{"formula": "H2F3⁻ attack in water that cleaves the Si–O bond of Si(OH)3-OGe(OH)3 (a molecular model of SiGe oxide)", "case": "3 additional explicit water molecules, 1 M etchant, associative mechanism", "xc": "ωB97M-V/C-PCM//B3LYP-D4", "remark": "this method missed its lab check; in ωB97M-V/SMD it lies below a neighboring minimum, so is no barrier from that side", "Gibbs energy ΔG of transition state 2 (transfer of hydrogen) relative to the infinitely separated reactants at 25 °C [kJ mol⁻¹]": 25.8, "G_rel of the 3rd TS (Si–O bond scission with H transfer, T = 25 °C, zero at isolated reactants) [kJ mol⁻¹]": 19.7}
{"formula": "the transition state for diffusion of O into the Mo/Si-terminated tetragonal MoSi2(110) surface", "case": "1.9 O atoms/nm², between its most stable site up to 2.15 Å deep and that 2.15 to 4.3 Å deep", "xc": "rev-vdW-DF2", "max. host atom displacement [angstrom]": 0.48, "lattice distortion energy of the host [eV]": 1.76}